DFT results

We ran B2GP-PLYP-D3(BJ)//ωB97X-D3(BJ) on the gas-phase dissociative ionization e⁻ + Y(iPr-fmd)2 → Y(iPr-fmd)⁺ + iPr-fmd + 2 e⁻ (iPr-fmd: N,N'-diisopropylformamidinato) (remark: not checked against measurements) and found that its thermochemical threshold energy at 0 K is 9.81 eV.